First-principles data

At the PBEsol+SOC level, the (001) surface of CeSF [P4/nmm] (13.8 Å film) shows an average DOS within approximately ±0.2 eV of the Fermi level of 2.239 states/eV per atom, a largest local spin magnetic moment μ_spin of 0.887 μ_B and a maximum absolute m_orb over all atomic sites of 0.917 μ_B.
According to DFT (PBEsol), VCo2Si3 [R3m] has an average DOS within approximately ±0.2 eV of the Fermi level of 0.458 states/eV per atom, a Voigt–Reuss–Hill shear modulus of 85.07 GPa, a polycrystalline Young's modulus (Hill) of 223.1 GPa, a C11 of 303.6 GPa, a C12 of 150.9 GPa and a C13 of 132.7 GPa.
According to optB88-vdW, a film with its surfaces parallel to the (010) planes of BaAg (approximately 10 Å thick, with Cu on the outermost Ag sites) has an average DOS within approximately ±0.2 eV of the Fermi level of 0.662 states/eV per atom.
At the hybrid DFT (HSE06) level, a (100)-oriented ordered Ta0.875Nb0.125 surface [I4/mmm] (4.6-Å-thick slab) shows an average DOS within approximately ±0.2 eV of the Fermi level of 1.200 states/eV per atom.
At the DFT (r2SCAN) level, ScPd2Pb [Fm-3m] shows an average DOS within approximately ±0.2 eV of the Fermi level of 0.457 states/eV per atom and an average band velocity magnitude at EF of 5.771 10⁵ m/s.
At the hybrid DFT (HSE06) level, a (110)-oriented Ca2BiAs surface [P4/mmm] (10.0-Å-thick slab) (remark: doubtful) shows an average DOS within approximately ±0.2 eV of the Fermi level of 0.642 states/eV per atom.
According to optB88-vdW, a (101)-oriented Hf3Ge2 surface [P4/mbm] (4.9-Å-thick slab) has an average DOS within approximately ±0.2 eV of the Fermi level of 0.820 states/eV per atom.
According to DFT (PBEsol), HoTlS2 [R-3m] (remark: not the ground state) has an average DOS within approximately ±0.2 eV of the Fermi level of 1.403 states/eV per atom, an average band velocity magnitude at EF of 0.357 10⁵ m/s, a degree of spin polarisation around EF of -95.88 % and a largest local spin magnetic moment μ_spin of 3.786 μ_B.
At the r²SCAN+SOC level, a (010)-oriented SrCaAuAl surface [Amm2] (6.5-Å-thick slab) (remark: doubtful) shows an average DOS within approximately ±0.2 eV of the Fermi level of 0.859 states/eV per atom.
At the rVV10 level, a 2D form of TaSn2SSe5 [Cm] (1-layer-thick film) shows an average DOS within approximately ±0.2 eV of the Fermi level of 0.209 states/eV per atom.
According to MS1, a (100)-oriented BaLaAu4 surface [I-4m2] (8.4-Å-thick slab) has an average DOS within approximately ±0.2 eV of the Fermi level of 0.507 states/eV per atom.
According to hybrid DFT (HSE06), a (110)-oriented NbMo8 surface [I4/mmm] (6.7-Å-thick slab) has an average DOS within approximately ±0.2 eV of the Fermi level of 0.745 states/eV per atom.